DFT results

At the r²SCAN level, intermetallic Ca₃Pd₂Ag₇ (space group No. 166) shows an imaginary part of the dielectric constant due to interband transitions at 3 eV of 6.2 and an imaginary part of the dielectric constant due to interband transitions at 5 eV of 3.7.